{"formula": "Zn3Ca3Si", "sg": "C2/m", "xc": "DFT (r2SCAN)", "orbital-resolved DOS at EF for Ca 3d (eV⁻¹ per Ca atom)": 0.57, "orbital-resolved DOS at EF for Zn 3d (eV⁻¹ per Zn atom)": 0.009, "orbital-resolved DOS at EF for Si 3p (eV⁻¹ per Si atom)": 0.40}
{"formula": "Cr12P7", "sg": "P-6", "xc": "DFT (r2SCAN)", "orbital-resolved DOS at EF for Cr 3d (eV⁻¹ per Cr atom)": 0.60, "orbital-resolved DOS at EF for P 3p (eV⁻¹ per P atom)": 0.11}
{"formula": "Ga2PdY5", "sg": "Pbam", "xc": "DFT (r2SCAN)", "orbital-resolved DOS at EF for Y 4d (eV⁻¹ per Y atom)": 0.70, "orbital-resolved DOS at EF for Pd 4d (eV⁻¹ per Pd atom)": 0.10, "orbital-resolved DOS at EF for Ga 4s (eV⁻¹ per Ga atom)": 0.015, "orbital-resolved DOS at EF for Ga 4p (eV⁻¹ per Ga atom)": 0.39}
{"formula": "LiThPt2Ga2", "sg": "P-3m1", "xc": "DFT (r2SCAN)", "orbital-resolved DOS at EF for Th 6d (eV⁻¹ per Th atom)": 0.79, "orbital-resolved DOS at EF for Th 5f (eV⁻¹ per Th atom)": 0.22, "orbital-resolved DOS at EF for Pt 5d (eV⁻¹ per Pt atom)": 0.24, "orbital-resolved DOS at EF for Ga 4s (eV⁻¹ per Ga atom)": 0.041, "orbital-resolved DOS at EF for Ga 4p (eV⁻¹ per Ga atom)": 0.58}
{"formula": "Ir2NiGe3", "sg": "R-3c", "xc": "DFT (r2SCAN)", "orbital-resolved DOS at EF for Ni 3d (eV⁻¹ per Ni atom)": 0.39, "orbital-resolved DOS at EF for Ir 5d (eV⁻¹ per Ir atom)": 0.40, "orbital-resolved DOS at EF for Ge 4s (eV⁻¹ per Ge atom)": 0.044, "orbital-resolved DOS at EF for Ge 4p (eV⁻¹ per Ge atom)": 0.29}
{"formula": "Co2Ca2GeC", "sg": "Immm", "xc": "DFT (r2SCAN)", "orbital-resolved DOS at EF for Ca 3d (eV⁻¹ per Ca atom)": 0.070, "orbital-resolved DOS at EF for Co 3d (eV⁻¹ per Co atom)": 0.27, "orbital-resolved DOS at EF for Ge 4s (eV⁻¹ per Ge atom)": 0.013, "orbital-resolved DOS at EF for Ge 4p (eV⁻¹ per Ge atom)": 0.23, "orbital-resolved DOS at EF for C 2p (eV⁻¹ per C atom)": 0.071}
{"formula": "Ga4Zn7Y3", "sg": "C2/m", "xc": "DFT (r2SCAN)", "orbital-resolved DOS at EF for Y 4d (eV⁻¹ per Y atom)": 0.59, "orbital-resolved DOS at EF for Zn 3d (eV⁻¹ per Zn atom)": 0.010, "orbital-resolved DOS at EF for Ga 4s (eV⁻¹ per Ga atom)": 0.023, "orbital-resolved DOS at EF for Ga 4p (eV⁻¹ per Ga atom)": 0.21}
{"formula": "Cu2AlS3", "sg": "Cc", "xc": "DFT (r2SCAN)", "orbital-resolved DOS at EF for Cu 3d (eV⁻¹ per Cu atom)": 0.75, "orbital-resolved DOS at EF for Al 3p (eV⁻¹ per Al atom)": 0.047, "orbital-resolved DOS at EF for S 3p (eV⁻¹ per S atom)": 0.56}
{"formula": "Ga5Zn2Ag2", "sg": "P-1", "xc": "DFT (r2SCAN)", "orbital-resolved DOS at EF for Ag 4d (eV⁻¹ per Ag atom)": 0.059, "orbital-resolved DOS at EF for Zn 3d (eV⁻¹ per Zn atom)": 0.008, "orbital-resolved DOS at EF for Ga 4s (eV⁻¹ per Ga atom)": 0.076, "orbital-resolved DOS at EF for Ga 4p (eV⁻¹ per Ga atom)": 0.29}
{"formula": "Mo4Ta5Hf", "sg": "P4/mmm", "xc": "DFT (r2SCAN)", "orbital-resolved DOS at EF for Hf 5d (eV⁻¹ per Hf atom)": 1.06, "orbital-resolved DOS at EF for Ta 5d (eV⁻¹ per Ta atom)": 0.71, "orbital-resolved DOS at EF for Mo 4d (eV⁻¹ per Mo atom)": 0.73}
{"formula": "NiPuAs", "sg": "P63/mmc", "xc": "DFT (r2SCAN)", "orbital-resolved DOS at EF for Pu 6d (eV⁻¹ per Pu atom)": 0.18, "orbital-resolved DOS at EF for Pu 5f (eV⁻¹ per Pu atom)": 0.66, "orbital-resolved DOS at EF for Ni 3d (eV⁻¹ per Ni atom)": 0.11, "orbital-resolved DOS at EF for As 4s (eV⁻¹ per As atom)": 0.001, "orbital-resolved DOS at EF for As 4p (eV⁻¹ per As atom)": 0.076}
{"formula": "Ag5CuPd2", "sg": "Pbam", "xc": "DFT (r2SCAN)", "orbital-resolved DOS at EF for Pd 4d (eV⁻¹ per Pd atom)": 0.19, "orbital-resolved DOS at EF for Cu 3d (eV⁻¹ per Cu atom)": 0.14, "orbital-resolved DOS at EF for Ag 4d (eV⁻¹ per Ag atom)": 0.063}
{"formula": "VMnCoIr", "sg": "Pmmm", "xc": "DFT (r2SCAN)", "orbital-resolved DOS at EF for V 3d (eV⁻¹ per V atom)": 1.00, "orbital-resolved DOS at EF for Mn 3d (eV⁻¹ per Mn atom)": 0.23, "orbital-resolved DOS at EF for Co 3d (eV⁻¹ per Co atom)": 0.17, "orbital-resolved DOS at EF for Ir 5d (eV⁻¹ per Ir atom)": 0.33}
{"formula": "In2AgSr2", "sg": "Amm2", "xc": "DFT (r2SCAN)", "orbital-resolved DOS at EF for Sr 4d (eV⁻¹ per Sr atom)": 0.37, "orbital-resolved DOS at EF for Ag 4d (eV⁻¹ per Ag atom)": 0.038, "orbital-resolved DOS at EF for In 5s (eV⁻¹ per In atom)": 0.031, "orbital-resolved DOS at EF for In 5p (eV⁻¹ per In atom)": 0.62}
{"formula": "PdCu2Si", "sg": "Cmcm", "xc": "DFT (r2SCAN)", "orbital-resolved DOS at EF for Cu 3d (eV⁻¹ per Cu atom)": 0.090, "orbital-resolved DOS at EF for Pd 4d (eV⁻¹ per Pd atom)": 0.18, "orbital-resolved DOS at EF for Si 3p (eV⁻¹ per Si atom)": 0.34}
{"formula": "Nb4Ru5Al", "sg": "P4/mmm", "xc": "DFT (r2SCAN)", "orbital-resolved DOS at EF for Nb 4d (eV⁻¹ per Nb atom)": 0.88, "orbital-resolved DOS at EF for Ru 4d (eV⁻¹ per Ru atom)": 0.53, "orbital-resolved DOS at EF for Al 3p (eV⁻¹ per Al atom)": 0.13}
{"formula": "CrTaSi", "sg": "Pnma", "xc": "DFT (r2SCAN)", "orbital-resolved DOS at EF for Ta 5d (eV⁻¹ per Ta atom)": 0.27, "orbital-resolved DOS at EF for Cr 3d (eV⁻¹ per Cr atom)": 0.32, "orbital-resolved DOS at EF for Si 3p (eV⁻¹ per Si atom)": 0.044}
{"formula": "Sn3Cu8Ca", "sg": "P3m1", "xc": "DFT (r2SCAN)", "orbital-resolved DOS at EF for Ca 3d (eV⁻¹ per Ca atom)": 0.29, "orbital-resolved DOS at EF for Cu 3d (eV⁻¹ per Cu atom)": 0.075, "orbital-resolved DOS at EF for Sn 5s (eV⁻¹ per Sn atom)": 0.095, "orbital-resolved DOS at EF for Sn 5p (eV⁻¹ per Sn atom)": 0.38}
{"formula": "Bi4Te3", "sg": "R-3m", "xc": "r2SCAN+rVV10", "orbital-resolved DOS at EF for Bi 6s (eV⁻¹ per Bi atom)": 0.004, "orbital-resolved DOS at EF for Bi 6p (eV⁻¹ per Bi atom)": 0.056, "orbital-resolved DOS at EF for Te 5s (eV⁻¹ per Te atom)": 0.007, "orbital-resolved DOS at EF for Te 5p (eV⁻¹ per Te atom)": 0.010}
{"formula": "Th2AcLaSb4", "sg": "P2/m", "xc": "r2SCAN+rVV10", "orbital-resolved DOS at EF for La 5d (eV⁻¹ per La atom)": 0.59, "orbital-resolved DOS at EF for La 4f (eV⁻¹ per La atom)": 0.11, "orbital-resolved DOS at EF for Ac 6d (eV⁻¹ per Ac atom)": 0.54, "orbital-resolved DOS at EF for Ac 5f (eV⁻¹ per Ac atom)": 0.092, "orbital-resolved DOS at EF for Th 6d (eV⁻¹ per Th atom)": 0.65, "orbital-resolved DOS at EF for Th 5f (eV⁻¹ per Th atom)": 0.29}
{"formula": "HfNiZn2", "sg": "Cmcm", "xc": "DFT (r2SCAN)", "orbital-resolved DOS at EF for Hf 5d (eV⁻¹ per Hf atom)": 1.02, "orbital-resolved DOS at EF for Ni 3d (eV⁻¹ per Ni atom)": 0.37, "orbital-resolved DOS at EF for Zn 3d (eV⁻¹ per Zn atom)": 0.017}
{"formula": "InAu5Pd6", "sg": "Cmmm", "xc": "DFT (r2SCAN)", "orbital-resolved DOS at EF for Pd 4d (eV⁻¹ per Pd atom)": 0.24, "orbital-resolved DOS at EF for Au 5d (eV⁻¹ per Au atom)": 0.12, "orbital-resolved DOS at EF for In 5s (eV⁻¹ per In atom)": 0.10, "orbital-resolved DOS at EF for In 5p (eV⁻¹ per In atom)": 0.23}
{"formula": "Sc2La", "sg": "R-3m", "xc": "DFT (r2SCAN)", "orbital-resolved DOS at EF for La 5d (eV⁻¹ per La atom)": 0.92, "orbital-resolved DOS at EF for La 4f (eV⁻¹ per La atom)": 0.15, "orbital-resolved DOS at EF for Sc 3d (eV⁻¹ per Sc atom)": 1.20}
{"formula": "Al2Zr3N", "sg": "P4132", "xc": "DFT (r2SCAN)", "orbital-resolved DOS at EF for Zr 4d (eV⁻¹ per Zr atom)": 0.72, "orbital-resolved DOS at EF for Al 3p (eV⁻¹ per Al atom)": 0.14, "orbital-resolved DOS at EF for N 2p (eV⁻¹ per N atom)": 0.082}